## clean copper (100) surface, ordered monolayer of the carboxylic acid C8H8O2 (R-COOH → RCOO* + ½ H2, R = benzyl), 4.51 × 10¹⁴ molecules/cm², 2 per cell
optB88-vdW on rev-vdW-DF2 geometries results
remark: not checked against measurements; noisy by about 0.05 eV
Φ_bare: 4.83 eV